clean a-Al2O3 slab, surface Al atom (bonded to 5 O; 2.5 Å below the adsorbate-free surface's top heavy atom) beside reacted InMe3 (split into C2H6In (on O) and CH3 (on Al)), adsorbate coverage of 0.90 per nm²
functional: r2SCAN+rVV10
remark: one small patch, and a learned potential made the glass; other products may be lower
minimum Al–O bond length: 1.77 Å
longest Al–O bond length: 2.16 Å